DFT results

monoclinic NbS2ICl (C2/m) by r²SCAN+rVV10 => min. optical phonon freq. (Γ point) -79 cm-1, maximum phonon frequency ω_max at Γ (with NAC) 601 cm-1
TlGeI2Cl (Cc) by r²SCAN with spin-orbit coupling => spin splitting at the top of the valence band with the r2SCAN meta-GGA 1 meV, Rashba spin-orbit coupling strength at the top of the valence band in r2SCAN 0.25 eV Å, fraction of the valence-band-edge spin texture along a single axis (r2SCAN) 90 %, overall weight of one spin axis in the VB-edge spin texture with the r2SCAN meta-GGA 90 %, r2SCAN spin splitting at the conduction band minimum 3 meV
Li5BaAu (P4/mmm) by r²SCAN+rVV10 => V/N 23.5 Å³/atom
Li5Pd4Zn2Ga7 (C2/m) by a learned potential, at 300 K with vibrations, on a structure that the potential relaxed and DFT didn't => vibrationally corrected equilibrium volume at 300 K (machine learning interatomic potential) 14.31 Å³/atom